Computed values

WC run on A15 V3Ge (space group Pm-3n), -1.2% uniaxial strain along [110] finished: electronic density of states near the Fermi level (within about 0.2 eV) = 1.547 states/eV per atom
BLYP run on Mo₆RuCu (space group #200) (remark: doubtful: it includes the strain energy of another functional's geometry) finished: ΔE_f = 0.16 eV/atom
GGA-PBEsol run on Ta2CrCo (space group Fm-3m) finished: B_0 = 238 GPa
GW (G₀W₀@r2SCAN) run on Al₂CS (space group #115), at 1.5 GPa finished: calculated energy gap = 1.44 eV
PET-OMAD-S (machine-learned potential) run on Sn₄Ge₃Pb₃ (space group #160) finished: shear modulus (VRH average) = 15.79 GPa, isotropic Young's modulus in the Voigt–Reuss–Hill (VRH) scheme = 41.87 GPa, C11 = 63.74 GPa, C12 = 29.29 GPa, C13 = 25.81 GPa, C33 = 71.29 GPa
SevenNet-l3i5+D3(BJ) (machine-learned potential) run on YCd2PO6 (space group R-3) finished: B_0 = 188 GPa
r²SCAN run on Sn4Se3Te (space group Cmmm) finished: V/N = 28.4 Å3/atom
r²SCAN run on ordered CaS₀.₇₅Se₀.₂₅ (space group #123), at 0.5 GPa finished: lattice constant a = 4.062 Å, unit-cell parameter c = 11.48 Å, ρ_calc = 2.941 g/cm3, average nearest-neighbor distance = 2.838 Å, smallest first-neighbour distance of selenium = 2.872 Å, longest Se–X distance (X = first-shell neighbor) = 2.929 Å
MS-PBEl run on TaPt₂ (space group #71) finished: calculated energy gap = 0.00 eV
r2SCAN+SOC run on LaAgSeS (space group #156) finished: calculated energy gap = 2.19 eV
HISS run on Co₃AlNi₂ (space group #156) finished: calculated energy gap = 0.00 eV
GGA-PBEsol run on V₃Mo₂ (space group #166) finished: B_0 = 230 GPa
G0W0+BSE run on wurtzite aluminium arsenide finished: refractive index n at 589 nm with electron-hole interaction = 3.228; vs measured: AlAs (zincblende, F-43m): refractive index 3.2 (298 K)
GGA-PBEsol run on MoRu₇ (space group #35) finished: V/N = 13.6 Å3/atom
r2SCAN+rVV10 run on Au₃Ag₂ (space group #12), -1.2% biaxial strain in the (001) plane finished: electronic density of states near the Fermi level (within about 0.2 eV) = 0.255 states/eV per atom, strain energy per atom = 1.752 meV per atom, avg. in-plane stress (+ = tension) = -1.382 GPa
r2SCAN+D3(BJ)-ATM run on Ga₃GeCN₃ (space group #6), at 1.5 GPa finished: calculated energy gap = 2.55 eV
r2SCAN+D3(BJ)-ATM+SOC run on Sc₂Ag₃ (space group #139) finished: electronic density of states near the Fermi level (within about 0.4 eV) = 0.627 states/eV per atom
r²SCAN run on ordered Ga₀.₄Al₀.₆P (space group #160) finished: minimum optical phonon frequency ω_min at the Γ point (imaginary modes negative) = 68.71 cm⁻¹, mean clamped-ion dielectric constant = 8.100, directionally averaged long-wavelength refractive index = 2.846, extraordinary minus ordinary refractive index = -0.018
r²SCAN run on Sc₂AgC (space group #166) finished: V/N = 17.1 Å3/atom
GGA-PBEsol run on NaSr2LaSe4 (space group P2/m), -1.5% biaxial strain in the (001) plane, other dimensions held finished: minimum optical phonon frequency ω_min at the Γ point (imaginary modes negative) = 61.03 cm⁻¹, mean clamped-ion dielectric constant = 5.982, directionally averaged long-wavelength refractive index = 2.446
r²SCAN run on Fe₂Pt (space group #65) finished: minimum optical phonon frequency ω_min at the Γ point (imaginary modes negative) = 87.60 cm⁻¹
r²SCAN run on Cu₂GeS₂Se (space group #44) finished: ΔE_f = -0.39 eV/atom
mBEEF run on ordered PbGe₀.₂₅Sn₀.₇₅ (space group #35), +3.6% uniaxial strain along [001], other dimensions held finished: calculated energy gap = 0.00 eV
vdW-DF3-opt2 run on GeC₂N₄ (space group #224) finished: calculated direct band gap = 3.998 eV
HISS run on Fe2Zn2OTe3 (space group C222) (remark: doubtful: it relaxed to a cell whose proportions differ from the given one's by over 8%) finished: largest atomic spin magnetic moment = 3.613 μ_B
PBEsol+D3(BJ) run on RbNa₂CuS₂ (space group #139) finished: average electron effective mass = 0.37 mₑ
MACE-MPA-0 (machine-learned potential) run on ZrNbGe₂Sb₂ (space group #99), -3% biaxial strain in the (001) plane finished: V/N = 19.3 Å3/atom
GGA-PBEsol run on Na₂AlGaSe₄ (space group #82) finished: static relative permittivity = 9.0
SevenNet-0 (machine-learned potential) run on VTlF₃ (space group #221) finished: B_0 = 59 GPa
optPBE-vdW run on LaAuAs (space group #194) finished: electronic density of states near the Fermi level (within about 0.2 eV) = 0.969 states/eV per atom
r²SCAN run on ordered Ge₀.₈Sn₀.₂Te (space group #71) finished: minimum optical phonon frequency ω_min at the Γ point (imaginary modes negative) = -103.7 cm⁻¹
HSE run on TiMo₂Ru (space group #216), at 9 GPa finished: calculated energy gap = 0.00 eV